DFT results

O on C's site near the interface of nitrided SiO2 on the polar faces of 4H-SiC, 3.3 Å from interface 1 into the 4H-SiC, Si-face (0001) 4H-SiC in contact with nitrided SiO2; r2SCAN meta-GGA (remark: one site in one model; the same calculation in HSE06 missed its lab check); +2/+1 CTL referenced to the 4H-SiC VBM: 1.48 eV; +1/0 CTL referenced to the 4H-SiC VBM: 1.98 eV